First-principles data

Pd7InGe2 in I4/mmm, No. 139; OFR2 (remark: doubtful: it includes the strain energy of another functional's geometry); heat of formation: -0.49 eV per atom
Ba2Au2SnAs in P-6m2, No. 187, germanium atom occupying an arsenic lattice site, 1 out of 4; vdW-DF3-opt2; electronic DOS in a window of about ±0.4 eV centered on the Fermi energy: 0.565 states/eV per atom
Sr2TeBr2 in R-3m, No. 166, neutral bromine on the tellurium site, 35-atom supercell, elemental reference states; rVV10 (remark: doubtful); E_form: 0.31 eV
In6P2As3Sb in P1, No. 1, neutral missing phosphorus atom (site 2 of 2), 24-atom supercell, elemental reference states; r²SCAN; E_form: 2.54 eV
WCo5Al4 in P4/mmm, No. 123, (110)-oriented surface, 3.9-Å-thick slab; r²SCAN; surface energy σ: 2.30 J/m^2
Nb4GeC2Sb in P-6m2, No. 187, neutral interstitial antimony, 32-atom simulation cell; r²SCAN; maximum atomic displacement in the host lattice: 3.248 angstrom
Ba3Au3In6Si2Ge in Fmm2; PET-OMat-S (machine-learned potential); average volume per atom: 26.2 Å³/atom
rutile VO2 in P42/mnm, No. 136, selenium atom occupying an oxygen lattice site, doped with 12.5% selenium; HISS; total magnetic moment per cell: 4 μ_B; largest local magnetic moment (spin contribution): 1.192 μ_B
Hf3SnTe4 in I4mm; HSE06; calculated E_g: 0.28 eV
AuCuIn4 in P4/mmm, No. 123, neutral missing copper atom, 24-atom simulation cell; r²SCAN; electronic DOS in a window of about ±0.4 eV centered on the Fermi energy: 0.335 states/eV per atom
AgAlS2 in P3m1, No. 156; HSE06; shear modulus (VRH average): 34.55 GPa; VRH Young's modulus: 90.85 GPa; elastic tensor component C11: 132.8 GPa; elastic tensor component C12: 52.48 GPa; elastic tensor component C13: 46.82 GPa; elastic tensor component C33: 182.3 GPa
V3CrRh20 in Fmm2, No. 42; HSE06; calculated E_g: 0.00 eV
RuSn2 in I4/mcm; rMS-RPBEl; electronic DOS in a window of about ±0.4 eV centered on the Fermi energy: 0.670 states/eV per atom
Pd5Se2 in P-1, No. 2, iodine atom occupying a selenium lattice site, 1 out of 8; HSE06 (remark: doubtful: it includes the strain energy of another functional's geometry); substitution energy: 1.11 eV
GeSSe, arsenic atom occupying a selenium lattice site in a sheet, doped with 5.56% arsenic; PBEsol (remark: doubtful); workfunction: 3.95 eV
PdCuZn2 in P4/mmm, No. 123, silver atom occupying a palladium lattice site, 1 out of 8; LDA (remark: doubtful: it includes the strain energy of another functional's geometry); substitution energy: 1.21 eV
HfTi2SiO8 in Cmm2, No. 35, (010)-oriented surface, 9.7-Å-thick slab; rMS-RPBEl; EA: 5.27 eV
ordered Ba0.5Sr0.5O in P-6m2, No. 187; SevenNet-0 (machine-learned potential); average volume per atom: 19.6 Å³/atom
Hf2Mn3Fe in R-3m, No. 166, neutral manganese on the hafnium site, 24-atom simulation cell; HSE06; near-E_F spin polarization: -20.48 %; total magnetic moment per cell: 46.21 μ_B; largest local magnetic moment (spin contribution): 3.754 μ_B
GaB4As5 in Imm2, No. 44, (100)-oriented surface, 6.9-Å-thick slab; r²SCAN; surface energy σ: 1.12 J/m^2
FeIr2 in C2/m, No. 12, (100)-oriented surface, 4.7-Å-thick slab; PBEsol+DMFT (remark: not the ground state); maximum dynamically screened moment of a d shell in the paramagnetic state: 1.692 μ_B; largest instantaneous d-shell moment m_inst: 2.347 μ_B; m*/m_band: 2.531
CoIn2 in Fddd, No. 70, (100)-oriented surface, 3.9-Å-thick slab; r²SCAN; surface energy σ: 0.79 J/m^2
LaSn2Sb in P4/mmm, No. 123, germanium atom occupying an antimony lattice site, 1 out of 8; r2SCAN+D3(BJ); electronic DOS in a window of about ±0.4 eV centered on the Fermi energy: 0.570 states/eV per atom
Pb3S2Se in Immm, No. 71, (010)-oriented surface, 12.0-Å-thick slab; HSE06; valence band maximum below the vacuum level: 4.79 eV
Nb2V2C3 in R3m, No. 160, tantalum atom occupying a niobium lattice site (6-fold site), 1 out of 8; r²SCAN; substitution energy: -0.13 eV
PbSbO2I in Cmcm, No. 63, (100)-oriented surface, 11.5-Å-thick slab; LDA; EA: 4.88 eV
CrMoCN in P-3m1, (11-20) surface, 6.9 Å film; r2SCAN+rVV10 (remark: doubtful: differences from other cells or methods may come from unequal k-meshes, smearings or other settings); largest local magnetic moment (spin contribution): 1.980 μ_B
CrFePt6 in P4/mmm, No. 123, ruthenium atom occupying an iron lattice site, 1 out of 4; PBEsol (remark: doubtful); electronic DOS in a window of about ±0.4 eV centered on the Fermi energy: 1.231 states/eV per atom; near-E_F spin polarization: 13.41 %; total magnetic moment per cell: 22.08 μ_B; largest local magnetic moment (spin contribution): 3.216 μ_B
ScFe4Si2 in P42/mnm, No. 136, (001)-oriented surface, 3.7-Å-thick slab; PBEsol+DMFT; maximum dynamically screened moment of a d shell in the paramagnetic state: 1.556 μ_B; largest instantaneous d-shell moment m_inst: 2.268 μ_B; m*/m_band: 3.234
HgTlCl in P4/nmm, (100) surface, 8.7 Å film; WC; calculated E_g: 1.47 eV
Yb2ZnS2Te2O14 in P-1, No. 2; HSE06 (remark: 4f levels left out); calculated electronic gap between occupied and empty levels: 5.918 eV
MgBeSn2As4 in I-4, No. 82, (100)-oriented surface, 5.8-Å-thick slab; r2SCAN+D3(BJ); EA: 4.27 eV